one Co atom on free-standing monolayer 1H-WS2 with O in place of one S of the upper face, where it lands from above, in a periodic sheet of 81 atoms by r2SCAN+rVV10 → highest occupied molecular orbital (HOMO) energy with respect to the vacuum on the atom's side of the sheet -4.55 eV, energy of the lowest unoccupied state referenced to the atom-side vacuum level -3.83 eV
lone cobalt adatom on suspended monolayer 1H-WSe₂ with a tungsten monovacancy, where it lands from above, in a periodic sheet of 80 atoms by HSE06+rVV10 on r2SCAN+rVV10 geometries → highest occupied molecular orbital (HOMO) energy with respect to the vacuum on the atom's side of the sheet -5.28 eV, energy of the lowest unoccupied state referenced to the atom-side vacuum level -4.38 eV
lone tantalum atom on a free-standing one-layer 1H-MoSe₂ membrane with one vacant Se column (two Se atoms missing), where it lands, in a periodic sheet of 79 atoms by HSE06+rVV10 on r2SCAN+rVV10 geometries → highest occupied molecular orbital (HOMO) energy with respect to the vacuum on the atom's side of the sheet -5.19 eV, energy of the lowest unoccupied state referenced to the atom-side vacuum level -3.99 eV
one Sn adatom on free-standing monolayer h-BN with a tetravacancy (one N and its three neighbours removed) with O substituted at all 6 rim sites, where it lands, in a periodic sheet of 68 atoms by r2SCAN+rVV10 → highest occupied molecular orbital (HOMO) energy with respect to the vacuum on the atom's side of the sheet -3.71 eV, energy of the lowest unoccupied state referenced to the atom-side vacuum level -2.30 eV
lone titanium adatom on suspended monolayer 1H-MoTe₂ with a molybdenum monovacancy, where it lands, in a periodic sheet of 62 atoms by HSE06+rVV10 on r2SCAN+rVV10 geometries → highest occupied molecular orbital (HOMO) energy with respect to the vacuum on the atom's side of the sheet -4.74 eV, energy of the lowest unoccupied state referenced to the atom-side vacuum level -3.94 eV
isolated Hf atom on defective free-standing ML 1T-PtS₂ (one V_S, upper S sublayer), where it lands from above, in a periodic sheet of 47 atoms by r2SCAN+rVV10 → highest occupied molecular orbital (HOMO) energy with respect to the vacuum on the atom's side of the sheet -5.92 eV, energy of the lowest unoccupied state referenced to the atom-side vacuum level -4.18 eV
one Ir atom on a suspended 1H-MoS₂ monolayer having a single upper-face S vacancy, with 2% biaxial tensile strain, where it lands from above, in a periodic sheet of 80 atoms by r2SCAN+rVV10 → highest occupied molecular orbital (HOMO) energy with respect to the vacuum on the atom's side of the sheet -5.70 eV, energy of the lowest unoccupied state referenced to the atom-side vacuum level -5.23 eV
lone sodium atom on a free-standing one-layer 1H-WS₂ membrane with one vacant S column (two S atoms missing), where it lands, in a periodic sheet of 79 atoms by HSE06+rVV10 on r2SCAN+rVV10 geometries → highest occupied molecular orbital (HOMO) energy with respect to the vacuum on the atom's side of the sheet -4.74 eV, energy of the lowest unoccupied state referenced to the atom-side vacuum level -3.81 eV
free-standing pristine h-BN monolayer with one Nb adatom, where it lands, in a periodic sheet of 72 atoms by r2SCAN+rVV10 → highest occupied molecular orbital (HOMO) energy with respect to the vacuum on the atom's side of the sheet -3.51 eV, energy of the lowest unoccupied state referenced to the atom-side vacuum level -2.13 eV
one titanium atom on free-standing monolayer 1H-MoS₂ with oxygen in place of one sulfur of the upper face, where it lands from above, in a periodic sheet of 81 atoms by r2SCAN+rVV10 → highest occupied molecular orbital (HOMO) energy with respect to the vacuum on the atom's side of the sheet -4.52 eV, energy of the lowest unoccupied state referenced to the atom-side vacuum level -4.10 eV
one Co atom on free-standing monolayer 1T-HfSe2 with one Se vacancy in the upper face, where it lands from above, in a periodic sheet of 47 atoms by r2SCAN+rVV10 (remark: the spin state depends on the k-mesh) → highest occupied molecular orbital (HOMO) energy with respect to the vacuum on the atom's side of the sheet -4.89 eV, energy of the lowest unoccupied state referenced to the atom-side vacuum level -4.79 eV
lone niobium atom on a free-standing one-layer 1H-MoS₂ membrane with one vacant S column (two S atoms missing), where it lands, in a periodic sheet of 79 atoms by r2SCAN+rVV10 → highest occupied molecular orbital (HOMO) energy with respect to the vacuum on the atom's side of the sheet -5.07 eV, energy of the lowest unoccupied state referenced to the atom-side vacuum level -4.53 eV